DFT results

[SevenNet-l3i5 (machine-learned potential)] BaSrNb2O6 in P4/mmm: lowest optical phonon at the zone centre (negative if imaginary) = 58.73 cm⁻¹
[rigid-ion Morse (force field)] FeScO₃ in R32, No. 155 (remark: not the ground state): lowest optical phonon at the zone centre (negative if imaginary) = 220.5 cm⁻¹
[MACE-MPA-0 (machine-learned potential)] InScB₄N₆ in P3m1, No. 156: lowest optical phonon at the zone centre (negative if imaginary) = 40.61 cm⁻¹
[DFT (PBE)] PbSnSSe in P4/mmm, No. 123: lowest optical phonon at the zone centre (negative if imaginary) = -114.0 cm⁻¹
[DFT (PBEsol)] Sn3CGe2 in P3m1: lowest optical phonon at the zone centre (negative if imaginary) = 39.38 cm⁻¹
[GFN1-xTB (tight binding)] GeSi₃ in R3m, No. 160: lowest optical phonon at the zone centre (negative if imaginary) = 79.60 cm⁻¹
[PET-OMat-S (machine-learned potential)] defect chalcopyrite ZnAl₂Se₄, -1% uniaxial strain along [001]: lowest optical phonon at the zone centre (negative if imaginary) = 79.72 cm⁻¹
[PET-OMat-S (machine-learned potential)] ZrHfSi₂ in P2₁/m, No. 11: lowest optical phonon at the zone centre (negative if imaginary) = 114.7 cm⁻¹
[DFT (PBEsol)] Al₃PAsSb in P3m1, No. 156: lowest optical phonon at the zone centre (negative if imaginary) = 51.81 cm⁻¹
[DFT (PBEsol)] Cu₂KSe₂ in I4/mmm, No. 139: lowest optical phonon at the zone centre (negative if imaginary) = 88.76 cm⁻¹
[PBE+D3(BJ)] In₂SeS in R3m, No. 160: lowest optical phonon at the zone centre (negative if imaginary) = 41.51 cm⁻¹
[PET-MAD-S 1.6 (machine-learned potential)] Ca₂SnPCl₃ in P4/mmm, No. 123: lowest optical phonon at the zone centre (negative if imaginary) = -83.10 cm⁻¹
[DFT (PBE)] GeSi₉ in I4̄m2, No. 119: lowest optical phonon at the zone centre (negative if imaginary) = 93.45 cm⁻¹
[Vashishta (force field)] 2H-SiC in P63mc, -1.5% biaxial strain in the (0001) plane: lowest optical phonon at the zone centre (negative if imaginary) = 256.1 cm⁻¹
[SevenNet-l3i5 (machine-learned potential)] Li₂MnO₂ in P3̄m1, No. 164, +1.5% uniaxial strain along [0001]: lowest optical phonon at the zone centre (negative if imaginary) = 189.6 cm⁻¹
[SevenNet-0 (machine-learned potential)] CaTiO₂Te in P3m1, No. 156: lowest optical phonon at the zone centre (negative if imaginary) = -62.71 cm⁻¹